First-principles data

NbCrGaC [P63mc] by PBEsol -> lattice constant a 3.007 Å, lattice constant c 12.79 Å, density 7.511 g/cm³, mean distance to the nearest neighbour 2.179 Å, shortest distance between two atoms 1.962 Å
As4 Ga3 In3 P2 [No. 1], S dopant on an As site (SAs) (site 3 of 4), 1/8 substitution by r2SCAN -> lattice constant a 4.129 Å, lattice constant b 7.156 Å, lattice constant c 10.88 Å, mean distance from the doped site to its 4 nearest neighbours 2.608 Å, change in volume per atom 0.587 %
As2 Ge2 Te5 [No. 164], Cl dopant on a Ge site (ClGe), 1/8 substitution by r2SCAN+rVV10 -> lattice constant a 4.111 Å, lattice constant c 16.75 Å, mean distance from the doped site to its 6 nearest neighbours 3.102 Å, change in volume per atom -0.914 %
Ca6 O8 Ti1 [No. 225], N dopant on an O site (NO) (5-fold site), 12.5% N substitution by HSE06 (remark: doubtful: the cells may be in different spin or electronic states, so their differences needn't come from the stated change) -> lattice constant a 9.500 Å, mean distance from the doped site to its nearest neighbour 2.286 Å, change in volume per atom 2.083 %
Cu1 Ge1 Sc1 [No. 157], Si dopant on a Ge site (SiGe) (next to 3 Cu and 6 Sc), 1/9 substitution by r2SCAN -> lattice constant a 6.487 Å, lattice constant c 3.960 Å, mean distance from the doped site to its 9 nearest neighbours 2.654 Å, change in volume per atom -0.412 %
C1 In2 N1 V4 [No. 164], O dopant on a C site (O(C)), 1/4 substitution by r2SCAN -> lattice constant a 3.015 Å, lattice constant c 13.35 Å, mean distance from the doped site to its 6 nearest neighbours 2.047 Å, change in volume per atom 0.099 %
C3 Si1 Ti8 [No. 166] by r2SCAN -> lattice constant a 6.181 Å, lattice constant c 16.12 Å
Cl6 Fr2 Si1 [No. 225], Se dopant on a Cl site (SeCl), 1/24 substitution by r2SCAN -> lattice constant a 10.50 Å, mean distance from the doped site to its nearest neighbour 2.361 Å, change in volume per atom 0.735 %
Mg5Zn2O7 [Immm], Ca substituting for Mg (site 1 of 3), 10% Ca by HSE06 -> lattice constant a 3.021 Å, lattice constant b 4.269 Å, lattice constant c 21.14 Å, mean distance from the doped site to its 6 nearest neighbours 2.246 Å, change in volume per atom 3.414 %
chalcopyrite AgAlSe2, Fe dopant on an Al site (FeAl), 1/8 substitution by r2SCAN -> lattice constant a 5.994 Å, lattice constant c 10.96 Å, mean distance from the doped site to its 4 nearest neighbours 2.400 Å, change in volume per atom -0.033 %
Mo2S2SeTe, sheet by r2SCAN -> lattice constant a 3.307 Å, lattice constant b 5.687 Å, height between the outermost atoms 3.634 Å
As2 In6 P1 Sb3 [No. 1], Sn dopant on an In site (SnIn) (site 5 of 6), 1/12 substitution by r2SCAN -> lattice constant a 4.479 Å, lattice constant b 7.777 Å, lattice constant c 11.79 Å, mean distance from the doped site to its 4 nearest neighbours 2.764 Å, change in volume per atom 1.047 %